* tetragonal (P42/nmc) HfO2 co-doped with 12.5 at.% In and 12.5 at.% Nb (cation basis), stress-free, one quasi-random Hf24In4Nb4O64 cell: r2SCAN+rVV10 (remark: the tetragonal cell is distorted, and is tetragonal only on average) volume per cation site 33.46 Å³
* beta-Ga2O3 (C2/m), interstitial C, charge +3, spin 1/2, about Cs symmetry, nucleus: Ga with 6 O at 1.91 to 2.11 Å, 4.84 Å from the atom with the most spin, mean of 2 alike: r2SCAN on HSE06 geometries (remark: this charge is never the stable one) quadrupole coupling eQVzz/h of ⁶⁹Ga 12.0 MHz, net spin on the atom (in its Voronoi cell) 0.002 electrons
* pristine Ru(0001) compared to β-Si3N4(0001) bearing OH (6.0 nm⁻²) and NH (6.0 nm⁻²), initial uptake of bis(ethylcyclopentadienyl)ruthenium after the inhibitor 3-hexyne (100 Pa; a layer with a one-molecule gap in each cell wherever it stays), precursor at 10 Pa: transition-state theory on rev-vdW-DF2//r2SCAN+rVV10 (no better than guessing on published processes) (remark: this method missed its lab check on sticking probabilities; first steps on ideal surfaces, not a film's selectivity; the slab has a lower form; this approach missed its lab check on selectivity; uptake on Ru(0001) is rough) log10 of the uptake rate on Ru(0001) over that on hydroxylated Si3N4 (150 °C) 14.9, log10 of the uptake rate on Ru(0001) over that on hydroxylated Si3N4 (250 °C) 10.7, log10 of the uptake rate on Ru(0001) over that on hydroxylated Si3N4 (350 °C) 7.9
* gaseous FeCl2(CO)2⁻, quartet, anion of: dicarbonyldichloroiron: ωB97X-D3(BJ) Hirshfeld charge on the Fe atom 0.06 e, Hirshfeld charge on each Cl atom -0.44 e, Hirshfeld charge on each carbonyl ligand -0.08 e, Hirshfeld spin population on the Fe atom 3.01, Hirshfeld spin population on each Cl atom 0.10, Hirshfeld spin population on each carbonyl ligand -0.10
* gas-phase reaction Rh(EtCp)(chd) → Rh(chd) + EtCp, chd: 1,3-cyclohexadiene: r2SCAN-D4//PBE0-D3(BJ) (remark: not checked against measurements; a structure keeps a stray imaginary mode) reaction enthalpy at 298 K 436.9 kJ/mol
* gaseous HfCl2Br2⁻, doublet, anion of: dibromodichlorohafnium: ωB97X-D3(BJ) zero-point energy 0.091 eV, lowest harmonic wavenumber 43 cm-1, highest harmonic wavenumber 326 cm-1
* thermal ALD of RuAl on Al-terminated RuAl(100) from Ru(C6H6)(chd), then Al(CH3)2Cl, then H2, doses: 10 Pa for 2 s then 100 Pa for 10 s then 100 Pa for 10 s, with 5 s purges, chd: 1,3-cyclohexadiene: a mean-field microkinetic model on RPBE//rev-vdW-DF2 (worse than guessing on published processes) (remark: this model missed its lab check; growth from the precursor alone may be false; the model has no sink for the precursor's carbon, so any that stays limits growth; the cycles deposit an excess of the co-reactant's metal; the co-reactant alone keeps depositing its own metal) net Al growth per cycle (300 °C) 2.5 atoms/nm², net Ru growth per cycle (300 °C) 0.00 atoms/nm², net Al growth per cycle (400 °C) 96 atoms/nm², net Ru growth per cycle (400 °C) 0.00 atoms/nm²
* Li–Ge pair (neutral atoms, isolated), lowest electronic state found, head-on collision, by centre-of-mass energy: scalar-relativistic CCSD(T) (remark: not checked against measurements) distance of closest approach (at 1000 eV) 0.2717 Å, distance of closest approach (at 3000 eV) 0.1616 Å
* gaseous CF3I, name: trifluoroiodomethane: ωB97M-V without VV10//ωB97X-D3(BJ) (remark: not checked against measurements) mean static electronic polarizability 7.52 Å³
* dissociative electron capture by gaseous YCl2(SH) to give YCl(SH)⁻ and atomic chlorine: r2SCAN-D4//ωB97X-D3(BJ) (remark: not checked against measurements) thermochemical threshold energy at 0 K 4.18 eV
* hydroxylated α-cristobalite SiO2(101) with 4.9 single silanols per nm², reaction O-SiH3* + H2O → O-SiH2(OH)* + H2 (co-reactant's ligand exchange; following O-H* + SiH3(NiPr2) → O-SiH3* + HNiPr2; the grafted Si is bonded to one O of the surface), 1.63 nm² cell: r2SCAN+rVV10 (remark: not checked against measurements) adsorption energy before reaction (negative if bound) -0.71 eV, reaction energy (from the separated reactants to the separated products) -1.35 eV, reaction energy (from the separated reactants to the separated products, at the best site found) -1.42 eV, reaction energy (from the separated reactants to the adsorbed products, before desorption) -1.43 eV, desorption energy of the gaseous product 0.08 eV
* gas-phase dissociative electron attachment e⁻ + AlMe2(CF3) → AlMe(CF3) + CH3⁻: CCSD(T)//ωB97X-D3(BJ) (remark: not checked against measurements) thermochemical threshold energy at 0 K 3.53 eV